Simulation summary

- Ba2RhZnN [P4/mmm]: r2SCAN+rVV10 Ba 5p PDOS per atom integrated over occupied states 6.0, barycentre of the filled part of the Ba 5p band referenced to the Fermi energy -13.68 eV, Rh 4d PDOS per atom integrated over occupied states 8.1, barycentre of the filled part of the Rh 4d band referenced to the Fermi energy -2.68 eV, Zn 3d PDOS per atom integrated over occupied states 10, barycentre of the filled part of the Zn 3d band referenced to the Fermi energy -7.57 eV